DFT results

PET-OMat-S (machine-learned potential) gives MgBe2S3 [No. 9] a ΔE_f of -1.14 eV per atom. optB88-vdW predicts that Al4Se3SH4 [No. 1] has a ΔE_f of -0.62 eV per atom. TM predicts that RbCsY2Se4 [No. 187] has a ΔE_f of -1.83 eV per atom. MS0 predicts that HfTi3N4 [Pmm2] (remark: doubtful: it includes the strain energy of another functional's geometry) has a ΔE_f of -1.70 eV per atom. rVV10 predicts that Hf2TiSe6 [No. 148] has a ΔE_f of -1.20 eV per atom. HSE06 gives Y2NS [R3m] a ΔE_f of -1.95 eV per atom. LDA predicts that IrRh7 [No. 225] has a ΔE_f of -0.01 eV per atom. HSE06 gives TiPtAl2 [Fm-3m] (remark: doubtful: it includes the strain energy of another functional's geometry) a ΔE_f of -0.81 eV per atom. AM05 gives ZnSn4SeTe4 [I4mm] a ΔE_f of -0.25 eV per atom. PBEsol gives Cu2AlGaO4 [No. 164] (1/1 superlattice) a ΔE_f of -1.77 eV per atom. r2SCAN+D3(BJ)-ATM gives Rb2LiAsF6 [No. 225] a ΔE_f of -2.74 eV per atom. vdW-DF3-opt1 gives Ta2TiSiC4 [P3m1] a ΔE_f of -0.07 eV per atom. WC predicts that Zn5Hg3S8 [No. 156] (remark: doubtful: it includes the strain energy of another functional's geometry) has a ΔE_f of -0.58 eV per atom. MS2 predicts that MgIn2Te4 [No. 111] has a ΔE_f of -0.49 eV per atom. LDA gives LiHf4InC2 [No. 187] (remark: doubtful: it includes the strain energy of another functional's geometry) a ΔE_f of -0.56 eV per atom. LDA gives Au2CdSiTe4 [No. 121] a ΔE_f of -0.02 eV per atom. LAK predicts that Ru3GeSi2 [No. 123] (remark: doubtful: it includes the strain energy of another functional's geometry) has a ΔE_f of -0.45 eV per atom. PBEsol gives CsKMnF2Cl4 [No. 119] a ΔE_f of -1.89 eV per atom. r2SCAN+D3(BJ) predicts that CsRbYInO4 [No. 10] has a ΔE_f of -2.34 eV per atom. LDA predicts that VPdAl2 [No. 123] has a ΔE_f of -0.49 eV per atom. HSE06 gives LuZr3 [No. 25] (remark: doubtful: it includes the strain energy of another functional's geometry) a ΔE_f of 0.02 eV per atom. PBEsol predicts that Ag2CdGeSeSTe2 [No. 8] has a ΔE_f of -0.18 eV per atom. vdW-DF gives Hf3Co6Al2In [No. 71] (remark: doubtful: it includes the strain energy of another functional's geometry) a ΔE_f of -0.43 eV per atom. r2SCAN+SOC predicts that AgIn2GaF6 [P-3m1] has a ΔE_f of -2.07 eV per atom.